Simulation summary

HSE06-D3(BJ)//r2SCAN+rVV10 with a CCSD(T) cluster correction run on α-quartz SiO2(10-10) with 7.6 vicinal silanols per nm², etch step (*O)3Si(OH) + HF(g) + H2O(g) → (*O)2SiF(OH) + *OH + H2O(g) (HF breaking the Si-O back bond, with H2O as the proton's relay), 1.31 nm² cell (remark: r2SCAN+rVV10 missed its lab check on barriers; a higher saddle may lie on the way) finished: E_act (adsorbed reactants → TS) = 2.12 eV, energy of the transition state with respect to the infinitely separated reactants = 0.93 eV, transition-state energy relative to the adsorbed products = 0.99 eV
HSE06-D3(BJ)//r2SCAN+rVV10 run on Ge(111) with one H on each top Ge atom, etch step (*Ge)SiHCl2 + H(g) → *Ge• + SiH2Cl2(g) (H• breaking the last Si-Ge back bond, from the Si side), 1.25 nm² cell (remark: this method missed its lab check on barriers; any barrier to the etchant's arrival is left out; its electronic state is in doubt; semilocal DFT tends to lower or remove radicals' barriers; the saddle covers only a later part of the step) finished: activation barrier relative to the initial state = 0.25 eV, E_TS − E_separated reactants = -0.47 eV, overall activation barrier including product desorption (maximum energy increase from any state to a subsequent one) = 0.37 eV